DFT results

[r2SCAN+rVV10] Be4MgSe5(110) slab [Cmc21, no. 36]: surface energy = 0.6 J/m²
[r²SCAN] HfSnO4 [P21212], (012) surface: surface energy = 1.6 J/m²
[r²SCAN] Pd3S(0001) slab [R32, no. 155] (remark: perhaps lowered by a distortion): surface energy = 0.2 J/m²
[r²SCAN] Li3MgGeP3 [Cc], (33-1) surface (remark: may be polar): surface energy = 0.8 J/m²
[r2SCAN+rVV10] Co2GaRh3S8 [R-3m], (0001) surface: surface energy = 1.0 J/m²
[r²SCAN] Ac2S2Te3(010) slab [Cmmm, no. 65]: surface energy = 0.1 J/m²
[r²SCAN] HfO5Y2(10-1) slab [C2/c, no. 15] (remark: perhaps lowered by a distortion): surface energy = 1.2 J/m²
[r²SCAN] Heusler Ag2LiSn(331) slab [Fm-3m, no. 225]: surface energy = 0.7 J/m²